Calculated properties

Task: estimate the CCSD(T)//ωB97X-D3(BJ) result for the gas-phase dissociative ionization e⁻ + MoCl2(CO) → MoCl2 + CO⁺ + 2 e⁻ (remark: not checked against measurements; a ground state's spin is unsure).
Answer: thermochemical threshold energy at 0 K 14.97 eV

Task: estimate the PBE0-D3(BJ)//ωB97X-D3(BJ) result for the gas-phase dissociative ionization e⁻ + MoCl3(OMe) → MoCl3⁺ + OCH3 + 2 e⁻ (remark: not checked against measurements).
Answer: thermochemical threshold energy at 0 K 12.13 eV

Q: What does ωB97M-V//ωB97X-D3(BJ) give for the gas-phase ion-pair formation e⁻ + AlPhCl2 → AlPhCl⁺ + Cl⁻ + e⁻ (remark: not checked against measurements)?
A: The thermochemical threshold energy at 0 K is 8.31 eV.

Q: What does PBE0-D3(BJ)//ωB97X-D3(BJ) give for the gas-phase dissociative electron attachment e⁻ + SeCl(NMe2) → SeCl + NMe2⁻ (remark: not checked against measurements)?
A: The thermochemical threshold energy at 0 K is 1.87 eV.

Q: What does r2SCAN-D4//ωB97X-D3(BJ) give for the electron-induced heterolytic cleavage ReO2F → ReO2⁺ + F⁻ in the gas phase (remark: not checked against measurements; a ground state's spin is unsure)?
A: The thermochemical threshold energy at 0 K is 11.96 eV.

Q: What does r2SCAN-D4//ωB97X-D3(BJ) give for the gas-phase dissociative electron attachment e⁻ + TeEtF → TeF + C2H5⁻ (remark: not checked against measurements)?
A: The thermochemical threshold energy at 0 K is 2.49 eV.

Q: What does PBE0-D3(BJ)//ωB97X-D3(BJ) give for the gas-phase dissociative electron attachment e⁻ + GaCl2(SMe) → GaCl(SMe) + Cl⁻ (remark: not checked against measurements)?
A: The thermochemical threshold energy at 0 K is 0.64 eV.

Task: estimate the CCSD(T)//ωB97X-D3(BJ) result for the gas-phase ion-pair formation e⁻ + BCl(PH3) → B(PH3)⁺ + Cl⁻ + e⁻ (remark: not checked against measurements; a ground state's spin is unsure; the neutral has a lower form).
Answer: thermochemical threshold energy at 0 K 8.01 eV

Q: What does ωB97M-V//ωB97X-D3(BJ) give for the gas-phase dissociative ionization e⁻ + pyrazole → C3H3N2 (SMILES C1=C[N]N=C1) + H⁺ + 2 e⁻?
A: The thermochemical threshold energy at 0 K is 18.10 eV.

Task: estimate the PBE0-D3(BJ)//ωB97X-D3(BJ) result for the gas-phase ion-pair formation e⁻ + ZrCl3(OMe) → ZrCl2(OMe)⁺ + Cl⁻ + e⁻ (remark: not checked against measurements).
Answer: thermochemical threshold energy at 0 K 8.55 eV

Task: estimate the B2GP-PLYP-D3(BJ)//ωB97X-D3(BJ) result for the reaction InOCl(g) + e⁻ → InO(g) + Cl⁻(g) (remark: not checked against measurements).
Answer: thermochemical threshold energy at 0 K -0.22 eV

Task: estimate the CCSD(T)//ωB97X-D3(BJ) result for dissociative electron attachment to gas-phase V(NH2)4 forming NH2⁻ and V(NH2)3 (remark: not checked against measurements; some of this molecule's thresholds have a large triples correction).
Answer: thermochemical threshold energy at 0 K 2.73 eV

Task: estimate the r2SCAN-D4//ωB97X-D3(BJ) result for the gas-phase electron-impact dissociative ionization e + SiCl2(NiPr2) → SiCl2⁺ + NiPr2 + 2e (remark: not checked against measurements).
Answer: thermochemical threshold energy at 0 K 11.55 eV

Task: estimate the PBE0-D3(BJ)//ωB97X-D3(BJ) result for the gas-phase dissociative electron attachment e⁻ + MoO2(OiPr) → MoO2 + OiPr⁻ (remark: not checked against measurements).
Answer: thermochemical threshold energy at 0 K 2.80 eV

Task: estimate the B2GP-PLYP-D3(BJ)//ωB97X-D3(BJ) result for the gas-phase dissociative ionization e⁻ + Cu(vtms) → Cu⁺ + SiMe3(vinyl) + 2 e⁻ (vtms: vinyltrimethylsilane) (remark: not checked against measurements).
Answer: thermochemical threshold energy at 0 K 8.24 eV

Task: estimate the CCSD(T)//ωB97X-D3(BJ) result for MnO⁻ formation by electron attachment to gas-phase MnOF with loss of a neutral fluorine atom (remark: not checked against measurements; spin-contaminated).
Answer: thermochemical threshold energy at 0 K 3.51 eV

Task: estimate the ωB97M-V//ωB97X-D3(BJ) result for the gas-phase dissociative electron attachment e⁻ + BMe2(OSiMe3) → BMe(OSiMe3) + CH3⁻ (remark: not checked against measurements).
Answer: thermochemical threshold energy at 0 K 4.34 eV

Q: What does r2SCAN-D4//ωB97X-D3(BJ) give for the gas-phase dissociative electron attachment e⁻ + CrOBr → CrO + Br⁻ (remark: not checked against measurements)?
A: The thermochemical threshold energy at 0 K is 0.47 eV.

Q: What does CCSD(T)//ωB97X-D3(BJ) give for the reaction SiF3Cl(g) + e⁻ → SiF2Cl(g) + F⁻(g) (remark: not checked against measurements)?
A: The thermochemical threshold energy at 0 K is 3.63 eV.

Task: estimate the CCSD(T)//ωB97X-D3(BJ) result for the gas-phase ion-pair formation e⁻ + BH2(iPr) → BH(iPr)⁺ (rearranged) + H⁻ + e⁻ (remark: not checked against measurements).
Answer: thermochemical threshold energy at 0 K 10.40 eV

Q: What does CCSD(T)//ωB97X-D3(BJ) give for the gas-phase dissociative ionization e⁻ + CF3OCH3 → CF3O⁺ (much stretched) + CH3 + 2 e⁻ (parent molecule: methyl trifluoromethyl ether) (remark: DFT may falsely share the charge between the ion's pieces)?
A: The thermochemical threshold energy at 0 K is 16.94 eV.

Task: estimate the B2GP-PLYP-D3(BJ)//ωB97X-D3(BJ) result for the formation of the CO⁺/Ru(CO)3⁻ ion pair in electron collisions with free Ru(CO)4 molecules (remark: not checked against measurements).
Answer: thermochemical threshold energy at 0 K 13.85 eV

Q: What does r2SCAN-D4//ωB97X-D3(BJ) give for the electron-induced heterolytic cleavage C2F3 → C2F2⁺ + F⁻ in the gas phase (parent molecule: trifluorovinyl radical) (remark: not checked against measurements)?
A: The thermochemical threshold energy at 0 K is 10.93 eV.

Q: What does B2GP-PLYP-D3(BJ)//ωB97X-D3(BJ) give for the gas-phase dissociative electron attachment e⁻ + ZnMeEt → ZnMe + C2H5⁻ (remark: not checked against measurements)?
A: The thermochemical threshold energy at 0 K is 3.16 eV.